Simulation summary

At the r2SCAN meta-GGA level, 1T-RhTe2 [P-3m1] shows an electrical resistivity along the a axis at 300 K of 31 μΩ·cm and a ρc(300 K) of 62 μΩ·cm.
At the r2SCAN meta-GGA level, tetragonal Ga4Cu3NiY2 [P-4m2] shows an electrical resistivity along the a axis at 300 K of 18 μΩ·cm and a ρc(300 K) of 33 μΩ·cm.